Computed values

## BaPtSnSi2 (I4mm)
SevenNet-0 (machine-learned potential) results
elastic constant C44: 18.10 GPa
highest zone-centre vibration of the computed cell: 279.2 cm⁻¹
energy of mixing from BaPtSn3 and BaPtSi3 in the I4mm structure: 55.54 meV/atom
Poisson's ratio (Hill average): 0.370
longitudinal speed of sound in a polycrystal: 3.429 km/s
transverse speed of sound in a polycrystal: 1.557 km/s

## ZnCo3Ge2 (P6/mmm, No. 191)
DFT (LDA) results
density of states within about 0.2 eV of the Fermi level: 0.942 states/eV per atom
spin polarisation near the Fermi level: -38.28 %
largest spin moment on one atom: 0.255 μB

## WCo3AlCu (I4/mmm, No. 139)
DFT-PBEsol results
bulk modulus: 220 GPa

## Pd3Au (R-3m, No. 166)
DFT-PBEsol results
volume: 15 Å³ per atom

## CdSnSiO5 (C2/c, No. 15), uniaxial strain ε = -0.8% along [001]
DFT-PBEsol results
mean electronic relative permittivity: 3.843
long-wavelength refractive index (mean over directions): 1.960

## H3BOF4 (P-1), at 3 GPa
PET-OMAD-S+D3(BJ) (machine-learned potential) results
remark: without LO-TO splitting
highest zone-center phonon: 3116 cm⁻¹

## RbB2NbO6 (R-3)
N12 results
lowest optical phonon at the zone centre (negative if imaginary): 27.99 cm⁻¹
mean electronic relative permittivity: 3.489
long-wavelength refractive index (mean over directions): 1.868
birefringence (extraordinary less ordinary index): -0.357
experiment: RbB2NbO6 (phase not stated): refractive index = 1.777 (at 589 nm, middle principal value)

## Si7C (P-4m2, No. 115), ε_biax = +1% in the (001) plane
DFT-PBEsol results
volume: 17 Å³ per atom

## Sr2CaO2ClBr (I4mm, No. 107)
MACE-MPA-0 (machine-learned potential) results
formation energy: -2.7 eV per atom

## BaCrNiAs2 (I-4m2, No. 119), ε_biax = +2.4% in the (100) plane
DFT-PBEsol results
lowest optical phonon at the zone centre (negative if imaginary): 79.43 cm⁻¹

## Ti3S3Se2Te (R3, No. 146), uniaxial strain ε = +3.6% along [0001]
DFT-r2SCAN results
density of states within about 0.2 eV of the Fermi level: 0.281 states/eV per atom

## SrCoS2O8 (C2/m), on the lattice of BaCoS2O8
DFT-r2SCAN results
magnetic moment: 0.2 μB per atom

## CuAgIn (Cc, No. 9)
DFT-r2SCAN results
density of states within about 0.4 eV of the Fermi level: 0.214 states/eV per atom
highest zone-centre vibration of the computed cell: 213.1 cm⁻¹

## Sr2MgAs2 (Cmc21, No. 36)
DFT-PBEsol results
formation energy: -1.1 eV per atom

## t-HfO2, applied [001]–[110] shear of +3.6%
PET-MAD-S 1.6 (machine-learned potential) results
lowest optical phonon at the zone centre (negative if imaginary): 64.64 cm⁻¹

## K2CaH3F (Immm, No. 71), (001) in-plane biaxial strain of +1%, no out-of-plane cell relaxation
mBJ results
calculated band gap: 5.7 eV

## ordered Mg0.5Zn0.25Cd0.25Se (Cm, No. 8), (010) in-plane biaxial strain of +3%, no out-of-plane cell relaxation
SOGGA results
calculated smallest direct gap: 1.249 eV

## MnPtCu2 (I4/mmm, No. 139), uniaxial strain ε = +4.5% along [110]
PET-OMat-S (machine-learned potential) results
remark: without LO-TO splitting
highest zone-center phonon: 227 cm⁻¹

## Ba3MgN2O (P4/mmm, No. 123)
DFT-r2SCAN results
density: 4.949 g/cm³
mean distance to the nearest neighbour: 2.362 Å
lattice constant a: 4.085 Å
lattice constant c: 9.658 Å
mean distance from the Mg site to its 2 nearest neighbours: 1.964 Å

## Ti2Ni (I4/mmm, No. 139)
HISS results
remark: without LO-TO splitting
highest zone-center phonon: 331 cm⁻¹

## TiV6Ga (Amm2, No. 38)
DFT-HSE06 results
remark: doubtful: it includes the strain energy of another functional's geometry
formation energy: -0.1 eV per atom

## Eu2CuZn (R3m, No. 160)
rVV10 results
elastic constant C13: 16.77 GPa
elastic constant C33: 24.10 GPa
elastic constant C44: 10.52 GPa
largest spin moment on one atom: 6.909 μB
Poisson's ratio (Hill average): 0.331
longitudinal speed of sound in a polycrystal: 2.436 km/s

## ordered In0.75Ga0.25Se0.5S0.5 (R3m, No. 160), at p = 1.5 GPa
r2SCAN+rVV10 results
calculated smallest direct gap: 1.092 eV

## MgBi4O8 (P-1, No. 2), (001) in-plane biaxial strain of +2%, no out-of-plane cell relaxation
DFT-r2SCAN results
calculated band gap: 1.0 eV

## NbW3 (Fm-3m, No. 225)
vdW-DF2 results
volume: 17 Å³ per atom

## ordered ScAl0.5In0.5 (Fm-3m, No. 225)
MS0 results
density of states within about 0.2 eV of the Fermi level: 0.483 states/eV per atom
mean Fermi velocity: 3.164 10⁵ m/s

## AuAsO4 (C2/c)
DFT-PBEsol results
remark: doubtful: it relaxed to a cell whose proportions differ from the given one's by over 8%
volume: 16 Å³ per atom

## CaRhSn5 (P4/mmm, No. 123)
DFT-PBEsol results
volume: 24 Å³ per atom

## Ca2PdAu (Fm-3m, No. 225), ε_biax = +1% in the (110) plane
SOGGA results
remark: without LO-TO splitting
highest zone-center phonon: 219 cm⁻¹

## AgHg2InS4 (Cm, No. 8)
HISS+SOC results
calculated band gap: 1.2 eV

## BaRuRhP2 (I-4m2, No. 119)
rVV10 results
density of states within about 0.2 eV of the Fermi level: 0.410 states/eV per atom

## K3H2F (I4/mmm, No. 139)
DFT-HSE06 results
calculated band gap: 5.1 eV